Task: estimate the r2SCAN+rVV10 result for the reaction Zr-O + H2 → Zr-H + H-O of one molecule with one Zr-O bond in a-Zr2Al2O7 (reacting bond 2 Å, picked for a low product, attacked Zr CN(O) = 6, leaving O CN(Zr) = 3, angles to the bond 103°/126°, in the product) (remark: a learned potential made the glass; other bonds change too; the attacked bond doesn't fully break).
Answer: Bader charge on the attacked Zr atom 2.57 e, net Bader charge on the departing O -1.36 e, QTAIM charge of the molecule's attacking H atom -0.56 e and q_Bader(transferred H) 0.66 e

Q: What does r2SCAN+rVV10 give for the reaction Zr-O + CH3OH → Zr-OCH3 + H-O of one molecule with one Zr-O bond in a-ZrO2 (at one 2.18 Å bond picked for a low product, with the attacked Zr bonded to 6 O, and the leaving O to 4 Zr at angles of 100°, 103° and 106° to the bond, before the molecule comes) (remark: a learned potential made the glass)?
A: The Bader charge on the attacked Zr atom is 2.64 e and the net Bader charge on the departing O is -1.35 e.